Simulation summary

## KAsSeS [P1]
HSE06 hybrid DFT results
calculated VBM–CBM gap: 2.0 eV

## Bi4I [C2/m]
HSE06 hybrid DFT results
calculated VBM–CBM gap: 0.0 eV

## K4ZnCrSe4 [Cmme]
DFT (PBE) results
calculated VBM–CBM gap: 1.2 eV

## LiTlSnF6 [P312]
HSE06 hybrid DFT results
calculated VBM–CBM gap: 5.3 eV

## Cs2NiP2 [Cmcm]
HSE06 hybrid DFT results
calculated VBM–CBM gap: 1.6 eV

## Li4SnS3 [Pmmn]
HSE06 hybrid DFT results
calculated VBM–CBM gap: 1.7 eV

## Li6NBrCl2 [C2/m]
HSE06 hybrid DFT results
calculated VBM–CBM gap: 3.7 eV

## Rb2Ba2O3 [C2/m]
HSE06 hybrid DFT results
calculated VBM–CBM gap: 2.0 eV